Simulation summary

Compound; Symmetry; Case; Functional; Result; experimental value
AlRuMg; #47; -; r2SCAN meta-GGA; "mean density of states in a window of roughly ±0.4 eV centred on E_F 0.392 states/eV per atom; spin polarisation near the Fermi level -0.53 %; largest on-site spin moment 0.337 μB"; -
Ta4Ge3P; #5; -; r2SCAN meta-GGA; E_form -0.27 eV per atom; -
SnCd4Se5; #139; -1% uniaxial strain along [110]; r2SCAN meta-GGA; wavenumber of the lowest-lying optical phonon at the Brillouin zone centre (negative if imaginary) 33.23 1/cm; -
Ag3CaSi2; #65; -; HSEsol+SOC; calculated energy gap 0.00 eV; -
zinc orthotitanate; #74; -; HSE06 hybrid DFT; calculated direct gap E_g,dir 3.396 eV; Zn2TiO4 (cubic inverse spinel, Fd-3m): optical gap = 3.56 eV (direct Tauc plot, phase assigned within multiphase powder, diffuse reflectance Tauc plot)
CuRb2Cs3Sb2; #166; +1.5% shear strain between [0001] and [11-20]; PET-OMAD-S (machine-learned potential); "strain energy per atom 0.200 meV atom⁻¹; τ 0.096 GPa"; -
Li3NaTe2; #115; -; HSE06 hybrid DFT; calculated energy gap 3.37 eV; -
SnNa2MgTe4; #82; -; DFT (PBEsol); "crystal density 4.028 g cm⁻³; mean nearest-neighbour distance 2.851 angstrom; a 7.432 angstrom; c lattice constant 10.44 angstrom; average distance from the Na site to its 4 nearest neighbors 3.133 angstrom"; -
InPtRhSc; #119; -; HSE06 hybrid DFT; "mean density of states in a window of roughly ±0.2 eV centred on E_F 0.223 states/eV per atom; average electron speed at the Fermi level 9.069 10⁵ m/s"; -
cadmium sulfide; #160; +2.25% biaxial strain in the (0001) plane; Stillinger-Weber (force field); "strain energy per atom 10.35 meV atom⁻¹; mean in-plane stress (negative in compression) 2.897 GPa"; -
Ga3AlP3N; Pmm2; -; r2SCAN meta-GGA; volume 17.5 A^3/atom; -
SnHf3H; #221; -; PBEsol+SOC; mean density of states in a window of roughly ±0.2 eV centred on E_F 0.931 states/eV per atom; -